First-principles data

| formula | system | method | remark | energy relative to the mean of the two neighbouring charge states (positive if this form is never stable, counting only the hydride at -1) [eV] |
|---|---|---|---|---|
| Ga2O3 with an amorphous structure | interstitial H (charge 0; as a hydroxyl; nearest metals Ga at 2.4 Å, Ga at 2.6 Å, Ga at 2.6 Å, Ga at 3.2 Å and Ga at 3.2 Å) | hybrid DFT (HSE06) | not checked against measurements; a learned potential made the glass | 0.62 |